Simulation summary

## Ti5WRu6 (Immm)
r2SCAN-L results
computed band gap: 0.0 eV

## MgSc2Al9 (P4/mmm), W-for-Sc substitution (WSc), 1 of 8 replaced
SOGGA11 results
remark: doubtful: it includes the strain energy of another functional's geometry
substitution energy: 2.1 eV

## In6AlSb7 (Imm2), neutral In vacancy (VIn) (site 2 of 3), relative to the pure elements, supercell of 28 atoms
r²SCAN results
remark: doubtful
formation energy: 2.8 eV

## CsLuTe2 (P63/mmc)
PET-OMat-S (machine-learned potential) results
elastic constant C44: 16.58 GPa
Poisson's ratio (Hill average): 0.255
longitudinal speed of sound in a polycrystal: 2.837 km/s
transverse speed of sound in a polycrystal: 1.627 km/s
elastic Debye temperature: 158.9 K